DFT results

Pt4PdCu4 (I4/mmm) by hybrid DFT (HSE06) (remark: doubtful: it includes the strain energy of another functional's geometry) → E$_{form}$ -0.15 eV/atom
ordered Sr$_{0.5}$Ca$_{0.5}$S (I4$_{1}$/amd, #141) by DFT-PBEsol → E$_{form}$ -2.18 eV/atom
Pd2Sn4Sb (R-3m) by DFT-PBEsol → E$_{form}$ -0.31 eV/atom
TlSbO$_{4}$ (Cmmm, #65) by AM05 (remark: doubtful: it includes the strain energy of another functional's geometry) → E$_{form}$ -0.89 eV/atom
CuBiSeTe (R$\bar{3}$m, #166), atomically thin sheet, 1 monolayer by TM (remark: doubtful: it includes the strain energy of another functional's geometry) → E$_{form}$ -0.15 eV/atom
Cr$_{4}$CuTe$_{8}$ (F$\bar{4}$3m, #216) by AM05 (remark: doubtful: it includes the strain energy of another functional's geometry) → E$_{form}$ -0.10 eV/atom
lithium hexachloroiridate(IV) (R-3) by rMS-RPBEl (remark: doubtful: it includes the strain energy of another functional's geometry) → E$_{form}$ -0.91 eV/atom
SnSi$_{3}$CGe$_{3}$ (Pmm2, #25) by r2SCAN+D3(BJ) (remark: doubtful: it includes the strain energy of another functional's geometry) → E$_{form}$ 0.26 eV/atom
ZrPdAg (I4mm) by mBEEF (remark: doubtful: it includes the strain energy of another functional's geometry) → E$_{form}$ -0.55 eV/atom
Cr4AgZnSe8 (F-43m) by DFT-PBEsol → E$_{form}$ -0.46 eV/atom
MoWB (P4/mbm) by PET-OMat-S (machine-learned potential) → E$_{form}$ -0.29 eV/atom
Zr$_{3}$Ni$_{4}$Ge$_{2}$Si$_{2}$ (Immm, #71) by r2SCAN+rVV10 → E$_{form}$ -0.89 eV/atom
Pt$_{2}$NiSi$_{4}$ (R$\bar{3}$m, #166) by DFT-PBEsol → E$_{form}$ -0.53 eV/atom
YPtPdIn (F$\bar{4}$3m, #216) by hybrid DFT (HSE06) (remark: doubtful: it includes the strain energy of another functional's geometry) → E$_{form}$ -1.07 eV/atom
cabriite (Pd$_{2}$CuSn) by MACE-MPA-0 (machine-learned potential) → E$_{form}$ -0.35 eV/atom
Zr4ZnCdO (P-1) by DFT (r2SCAN) → E$_{form}$ -0.94 eV/atom